1. SiIn in Fm-3m, no. 225: PW91 density of states within about 0.2 eV of the Fermi energy 0.506 states/eV per atom, mean Fermi speed 12.02 10⁵ m/s
2. fluorite-type CoSi2 in Fm-3m, -1.5% biaxial strain in the (111) plane: GGA-PBE density of states within about 0.2 eV of the Fermi energy 0.345 states/eV per atom, mean Fermi speed 7.382 10⁵ m/s, total energy per atom referenced to zero strain 6.060 meV atom⁻¹, average in-plane normal stress (+ tensile, − compressive) -4.924 GPa
3. Cu₆SnSb (copper tin antimonide) in Pmm2, no. 25: PBE+D3 density of states within about 0.2 eV of the Fermi energy 0.211 states/eV per atom
4. AgNi2Al in P3m1, -1.2% biaxial strain in the (10-10) plane: GGA-PBE density of states within about 0.2 eV of the Fermi energy 0.956 states/eV per atom, mean Fermi speed 2.539 10⁵ m/s, spin polarization near the Fermi level -35.29 %, largest on-site spin moment 0.334 μ_B, total energy per atom referenced to zero strain 2.674 meV atom⁻¹, average in-plane normal stress (+ tensile, − compressive) -2.555 GPa
5. SrN₂ (strontium nitride) in I4/mmm, no. 139: r²SCAN density of states within about 0.2 eV of the Fermi energy 0.501 states/eV per atom, mean Fermi speed 5.217 10⁵ m/s
6. B2 AgMg in Pm-3m, no. 221: r2SCAN+D4 density of states within about 0.2 eV of the Fermi energy 0.273 states/eV per atom, mean Fermi speed 13.41 10⁵ m/s
7. Mo₂CeCSi₂ in P4/mmm, no. 123, +1.5% isotropic strain within the (110) plane: GGA-PBE (remark: doubtful) density of states within about 0.2 eV of the Fermi energy 0.835 states/eV per atom
8. TaNb₃N₄ (tantalum niobium nitride) in R-3m, no. 166: GGA-PBEsol density of states within about 0.2 eV of the Fermi energy 0.442 states/eV per atom
9. TaZrC2 in P4/nmm: GGA-PBE (remark: doubtful) density of states within about 0.2 eV of the Fermi energy 0.244 states/eV per atom
10. HfMo3N4 in P2/m: GGA-PBE density of states within about 0.2 eV of the Fermi energy 0.452 states/eV per atom
11. LiCaAlAs₂ (lithium calcium aluminum arsenide) in Pmmm, no. 47: GGA-PBE density of states within about 0.2 eV of the Fermi energy 0.457 states/eV per atom
12. ZrHfTa₂Si₂ (zirconium hafnium tantalum silicide) in Amm2, no. 38, at 6 GPa: r²SCAN density of states within about 0.2 eV of the Fermi energy 0.686 states/eV per atom
13. NaSn₂As₂ (sodium tin arsenide) in R-3m, no. 166: r2SCAN+D3(BJ) density of states within about 0.2 eV of the Fermi energy 0.291 states/eV per atom
14. AgCu₂Sn intermetallic in Amm2, no. 38, +0.75% isotropic strain within the (100) plane: optB88-vdW density of states within about 0.2 eV of the Fermi energy 0.276 states/eV per atom, total energy per atom referenced to zero strain 0.624 meV atom⁻¹, average in-plane normal stress (+ tensile, − compressive) 0.860 GPa
15. WReS₃Se, two-dimensional (2D) nanosheet, in the NbWS₃Se lattice: GGA-PBE density of states within about 0.2 eV of the Fermi energy 0.530 states/eV per atom
16. WReO₆ (tungsten rhenium oxide) in P4/mmm, no. 123, -3.6% isotropic strain within the (001) plane: GGA-PBEsol density of states within about 0.2 eV of the Fermi energy 0.161 states/eV per atom, total energy per atom referenced to zero strain 88.85 meV atom⁻¹, average in-plane normal stress (+ tensile, − compressive) -31.36 GPa